DFT results

- IrTiBa<sub>4</sub>O<sub>8</sub> (Cmmm): DFT-r2SCAN largest local spin moment inside an integration sphere 0.45 μB
- Rh<sub>3</sub>Mg<sub>2</sub>Sc (P-3m1): DFT-r2SCAN Sc-site V<sub>zz</sub> 0.64 ×10²¹ V/m², η of the EFG at Sc 0.00, magnitude of the Sc quadrupole coupling constant 3.38 MHz, Sc NQR frequency ν<sub>NQR</sub> (highest line) 0.724 MHz, Mg-site V<sub>zz</sub> -0.11 ×10²¹ V/m², η of the EFG at Mg 0.00
- UP2S7 (Fddd): r²SCAN+rVV10 U atomic magnetic moment μ(U) 1.90 μB
- C<sub>9</sub>H<sub>15</sub>NOS (P-1): r²SCAN+rVV10 E_above_hull 153 meV atom⁻¹, cohesive energy of the solid 4.42 eV per atom, calculated density 1.35 g/cm3